When a sheet of WMoO4 is calculated with PBEsol, the ΔH<sub>f</sub> is -2.0 eV/atom.
We ran PBEsol on VSi [Pnma] and found that its ΔH<sub>f</sub> is -0.5 eV/atom.
When FePtNi [Imm2, #44] is calculated with WC (remark: doubtful: it includes the strain energy of another functional's geometry), the ΔH<sub>f</sub> is -0.2 eV/atom.
We ran PBEsol on In3PAsSb [Cm] and found that its ΔH<sub>f</sub> is -0.1 eV/atom.
When Au<sub>2</sub>Bi [Fd-3m, #227] is calculated with PBE, the ΔH<sub>f</sub> is -0.1 eV/atom.
We ran PBE on Y<sub>3</sub>Ni<sub>4</sub>Sn<sub>2</sub>Ge<sub>2</sub> [Immm, #71] and found that its ΔH<sub>f</sub> is -0.6 eV/atom.
When Pd<sub>2</sub>GeAl [C222, #21] is calculated with BLYP (remark: doubtful: it includes the strain energy of another functional's geometry), the ΔH<sub>f</sub> is -0.3 eV/atom.
When HfZr<sub>2</sub>O<sub>6</sub> [P-3m1, #164] is calculated with MACE-MPA-0 (machine-learned potential), the ΔH<sub>f</sub> is -3.5 eV/atom.